Relaxed structures from a DFT study of the gas-phase protolysis Pt(NH2)F5 + NH3 → Pt(NH2)2F4 + HF

They can include metastable forms and fragments. Learned potentials proposed many of the starting structures.

A free molecule (5 F, 2 H, 1 N and 1 Pt atoms, triplet), relaxed in ωB97X-D3(BJ):
9
pbc="F F F"
Pt -0.309 -0.023 0.477
F -1.334 -0.101 2.055
F -1.875 -0.177 -0.528
F -0.461 1.839 0.429
F 1.236 0.129 1.512
F -0.121 -1.883 0.468
N 0.76 0.058 -1.17
H 0.974 0.943 -1.63
H 1.13 -0.784 -1.613

A free molecule (5 F, 2 H, 1 N and 1 Pt atoms, singlet), relaxed in ωB97X-D3(BJ):
9
pbc="F F F"
Pt 0.119 -0.541 0.15
F 1.292 -0.65 -1.302
F 0.507 -2.317 0.64
F 1.519 0.053 1.234
F -1.068 -0.369 1.584
F -1.275 -1.156 -0.93
N -0.29 1.322 -0.364
H 0.155 1.77 -1.166
H -0.96 1.89 0.155

The products' complex (5 F, 5 H, 2 N and 1 Pt atoms, triplet), relaxed in ωB97X-D3(BJ):
13
pbc="F F F"
Pt -0.598 -0.589 -0.23
F -2.014 -0.892 1.008
F 2.002 1.383 -0.192
F -1.883 -0.495 -1.633
F -0.396 -2.474 -0.418
F 0.868 -0.276 -1.516
N -0.836 1.333 -0.094
H -0.063 1.986 0.043
H -1.747 1.73 -0.319
N 0.725 -0.749 1.182
H 0.764 -1.615 1.718
H 1.486 -0.082 1.318
H 1.692 0.739 -0.866

The reactants' complex (5 F, 5 H, 2 N and 1 Pt atoms, triplet), relaxed in ωB97X-D3(BJ):
13
pbc="F F F"
Pt 0.614 -0.401 0.097
F -0.581 -0.29 1.653
F -1.02 -0.725 -0.939
F 0.318 1.523 -0.165
F 2.102 -0.046 1.225
F 0.898 -2.278 0.302
N 1.716 -0.503 -1.424
H 2.155 -1.388 -1.665
H 1.897 0.303 -2.017
N -2.079 0.987 0.727
H -1.29 1.631 0.56
H -2.14 0.213 0.046
H -2.589 0.975 1.601
